Computed values

| Formula | Space group | Case | Functional | Result |
|---|---|---|---|---|
| TiMoAlC | P-3m1, trigonal | (11-20) face, 6.0 Å slab | PBEsol | nearest-neighbor distance averaged over all atoms 2.189 Å; height difference between the highest and lowest nuclei in the film 4.771 Å; shortest interatomic contact 1.982 Å |
| HfZrO4 | Pmmn | - | GLLB-SC | calculated direct band gap 7.380 eV |